Calculated properties

Q: What does r²SCAN+rVV10 give for a surface Si atom (bonded to 3 O, and to O of the adsorbate; 1.8 Å below the adsorbate-free surface's top heavy atom) beside the adsorbed product of the step OH* + MeSO3H → O3SMe* + H2O on amorphous SiO2 with 4.1 OH per nm² (coverage 0.69 per nm²) (remark: one small patch, and a learned potential made the glass; the surface is metastable, as it has a lower form; the product may have lower forms)?
A: The minimum Si–O bond length is 1.59 angstrom, the length of the longest silicon–oxygen bond is 1.63 angstrom and the length of the Si-O bond to the adsorbed species is 1.67 angstrom.